{"formula": "monoclinic HfO2", "sg": "P2_1/c", "case": "Ru_i, μ_tot(q = 0) = 0 μB, μ_tot(q = -1) = 1 μB, q = 0 in a metastable atomic configuration", "xc": "DD-r²SCAN", "remark": "a lower electronic state was found; one charge is never the lowest (negative U); the host also self-traps holes; such values missed their lab check", "vertical emission energy if radiative (hole capture at charge -1) [eV]": 3.26, "vertical photoionization energy (hole release from charge 0) [eV]": 6.47}
{"formula": "amorphous In2O3", "case": "O atom (bonded to 4 In; 2.66 Å from the defect) at an O vacancy (charge +2; the missing O was bonded to 4 In; nearest metals In at 2.5 Å, In at 2.6 Å, In at 2.6 Å, In at 2.8 Å and In at 3.3 Å)", "xc": "LAK on r²SCAN geometries", "remark": "such values missed their lab check; a learned potential made the glass", "quadrupole coupling C_Q of ¹⁷O [MHz]": 3.05}
{"formula": "Cd single atom on suspended monolayer h-BN containing a four-atom vacancy cluster (B + 3 nearest neighbours)", "xc": "HSE06+rVV10 on r²SCAN+rVV10 geometries", "remark": "not checked against measurements", "barrier to pass through the sheet from where it lands [eV]": 2.47}
{"formula": "NiSi", "sg": "Pnma", "case": "interstitial O", "xc": "r²SCAN + defect scattering theory", "remark": "not checked against measurements", "residual resistivity in the dilute limit (averaged over directions) [μΩ cm per at.%]": 19.1, "residual resistivity in the dilute limit (along a) [μΩ cm per at.%]": 19.1, "residual resistivity in the dilute limit (along b) [μΩ cm per at.%]": 19.9, "residual resistivity in the dilute limit (along c) [μΩ cm per at.%]": 18.1}
{"formula": "the reaction (EtCp)* + O* → cyclo[C(CH2CH3)CCHCHCH]* + OH* on Ru(10-15)", "xc": "rev-vdW-DF2", "remark": "this method missed its lab check", "activation barrier from the separately adsorbed reactants [eV]": 1.52}
{"formula": "amorphous WO3 with 4.1 OH/nm² (model of the native oxide on W)", "case": "reaction O-H* + Ru(EtCp)2 → O-Ru(EtCp)* + EtCpH (Ru(EtCp)2 = bis(ethylcyclopentadienyl)ruthenium) at a full inhibitor layer of butylphosphonic acid (bound by BuPO3H2 + OH* → PC4H10O3* + H2O; 1.4 per nm²), less one molecule per cell,, in-plane cell area 1.46 nm²", "xc": "rev-vdW-DF2//r²SCAN+rVV10", "remark": "not checked against measurements; from a constrained structure, not a true saddle; one patch of a glass that a learned potential made", "transition-state energy (relative to the separated reactants) [eV]": -0.06, "activation barrier (from the adsorbed state) [eV]": 1.13, "shift of the transition-state energy by the inhibitor (inhibited less uninhibited surface, each at its best site) [eV]": -0.07}
{"formula": "reaction Ir(EtCp)(cod)* → Ir(EtCp)* + cod* on Al/Ir-terminated IrAl(110)", "case": "cod: 1,5-cyclooctadiene", "xc": "optB88-vdW//rev-vdW-DF2", "remark": "this method puts whole depositions too far uphill", "reaction energy (each species adsorbed separately) [eV]": -1.55}
{"formula": "the reaction Co(Me-amd)* + H* → Co* + HMe-amd* on Al/Co-terminated CoAl(110)", "case": "HMe-amd: N,N'-dimethylacetamidine, Me-amd: N,N'-dimethylacetamidinate", "xc": "rev-vdW-DF2", "remark": "the program warned about an electronic state", "Co-N distance in the transition state (breaking bond) [Å]": 3.10, "N-H distance in the transition state (forming bond) [Å]": 1.34, "magnitude of the transition state's imaginary frequency (rigid slab) [cm-1]": 1001, "net Bader charge on the adsorbate in the transition state [e]": -0.85, "zero-point correction to the forward barrier [eV]": -0.04}
{"formula": "elementary step CH3C(C)CCH3* → CH3C(C)CCH2* + H* on the Ru/Si-terminated (110) surface of RuSi in the CsCl structure type", "xc": "optB88-vdW//rev-vdW-DF2", "remark": "the same calculation in rev-vdW-DF2 missed its lab check", "activation barrier from the adsorbed reactant [eV]": 0.87}
{"formula": "cubic CoSi", "sg": "P2_13", "case": "free-standing (100) nanofilm (thickness 2.41 nm), 44 atomic planes, top and bottom Co/Si-terminated and truncated 0.87 Å above the next Co/Si plane", "xc": "PBEsol on rescaled r²SCAN geometries", "remark": "functionals differ widely on its moments", "largest atomic magnetic moment [μB]": 0.00}
{"formula": "reaction of Si(NH2)2F-NHSiH3 (SiN cluster model) with liquid water to break the Si-N bond", "case": "1 further explicit water, in pure water, an alternative to the lowest path found, associative path", "xc": "ωB97M-V/C-PCM//B3LYP-D4", "remark": "this method missed its lab check; ωB97M-V's Si-N barriers are far below those from measured etch rates", "Gibbs energy barrier at 25 °C (largest rise from the reactants or any minimum reached first) [kJ/mol]": 76.8}
{"formula": "gas-phase dissociative electron attachment e⁻ + SbH2(NMe2) → SbH(NMe2) + H⁻", "xc": "ωB97M-V//ωB97X-D3(BJ)", "remark": "not checked against measurements", "thermochemical threshold energy at 0 K [eV]": 1.88}
{"formula": "gaseous CrO2F", "case": "name: fluorodioxochromium", "xc": "r²SCAN-D4//ωB97X-D3(BJ)", "remark": "not checked against measurements; the double hybrid and the other functionals disagree", "vertical ionization energy [eV]": 11.03, "adiabatic ionization energy [eV]": 10.74, "vertical electron affinity [eV]": 2.35, "adiabatic electron affinity [eV]": 2.83}
{"formula": "metathesis reaction ZrF4 + SiH2Cl2 → ZrClF3 + SiH2ClF in the gas phase", "xc": "PW6B95-D3(BJ)//ωB97X-D3(BJ)", "remark": "not checked against measurements", "reaction enthalpy at 298 K [kJ/mol]": -22.3}
{"formula": "rocksalt AlN co-doped with 4.17% Ca on the cation sublattice and 4.17% O on the anion sublattice", "case": "zero external stress, random alloy modelled by one Al46Ca2N46O2 SQS", "xc": "HSE06 on r²SCAN+rVV10 geometries", "remark": "this method missed its lab check", "calculated band gap (counting any defect levels) [eV]": 5.68}
{"formula": "orthorhombic LuPtGe", "sg": "Pnma", "case": "r2SCAN cell and atomic positions, with c > a > b", "xc": "r²SCAN with spin–orbit coupling + Boltzmann transport with a constant mean free path", "remark": "the same calculation in r2SCAN missed its lab check; so anisotropic that a polycrystal's value can lie far from the mean", "apparent carrier density from the size of the mean Hall coefficient at 295 K [×10²² cm⁻³]": 2.61, "Hall mobility at 295 K per nm of mean free path [cm²/(V s)]": 1.29}
{"formula": "electron-attachment-induced CH3 loss from gas-phase C3H8 giving C2H5⁻", "case": "parent molecule: propane", "xc": "PBE0-D3(BJ)//ωB97X-D3(BJ)", "remark": "not checked against measurements", "thermochemical threshold energy at 0 K [eV]": 4.04}
{"formula": "tetragonal (P42/nmc) phase of Hf0.5Zr0.5O2 doped with Ca on 3.12% of cation sites, with 1.56% of the O sites vacant for charge compensation", "case": "on a (111) polar-phase template at 0% epitaxial strain, in its own energetically favored orientation, one Zr16Hf15CaO63 quasirandom configuration", "xc": "r²SCAN+rVV10", "volume per cation site [Å³]": 33.36, "mean in-plane stress (positive if tensile) [GPa]": -0.1}
{"formula": "amorphous InGaZnO4 (cooled at 270 K/ps)", "case": "O atom (bonded to 1 In, 1 Ga and 1 Zn; 2.77 Å from the defect) at interstitial H (charge -1; as H on metal; nearest metals Zn at 1.6 Å, In at 1.8 Å, Ga at 2.5 Å, Zn at 3.0 Å and In at 3.2 Å)", "xc": "HSE06 on r²SCAN geometries", "remark": "such values missed their lab check; a learned potential made the glass; usually not the lowest form at this charge", "quadrupole coupling C_Q of ¹⁷O [MHz]": -5.15}
{"formula": "N on O's site in amorphous In-Ga-Zn oxide (In:Ga:Zn = 4:2:3)", "xc": "HSE06", "remark": "a learned potential made the glass; not checked against measurements, and a related check on crystals missed", "standard deviation over sites of the transition level (+1/-1) [eV]": 0.18, "standard deviation over sites of the transition level above valence band (+1/-1) [eV]": 0.19}
{"formula": "[MnCl(H2O)5]⁺(aq) = [MnCl(OH)(H2O)4](aq) + H⁺(aq)", "xc": "PBE0-D3(BJ)/SMD//B3LYP-D4 with no outer waters and a literature proton hydration energy", "remark": "the same calculation in ωB97M-V/SMD missed its lab check; the method's mean absolute error on like measurements is 4.1 log units; a structure keeps a stray imaginary mode", "pKa at 25 °C": 15.7}
{"formula": "H2 adsorbed on Mo(321) precovered with 10.8 F per nm²", "case": "1.11 nm² cell", "xc": "RPBE//rev-vdW-DF2", "remark": "a rough estimate, and no saddle", "energy to press the molecule through the layer, relative to the gas [eV]": 0.59}
{"formula": "α-CaF2", "case": "vanadium on the Ca site", "xc": "r2SCAN", "local moment on the V atom (charge +2, in its PAW sphere) [μB]": 1.01, "local moment on the V atom (charge +1, in its PAW sphere) [μB]": 1.90, "local moment on the V atom (charge 0, in its PAW sphere) [μB]": 2.71, "local moment on the V atom (charge -1, in its PAW sphere) [μB]": 3.11, "local moment on the V atom (charge -3, in its PAW sphere) [μB]": 3.03}
{"formula": "AlH2(Me-amd)* → AlH2* + Me-amd* over Rh(111)", "case": "Me-amd: N,N'-dimethylacetamidinate", "xc": "harmonic transition-state theory on RPBE//rev-vdW-DF2", "log10 of the reaction probability per collision from the gas (300 °C)": 0.0}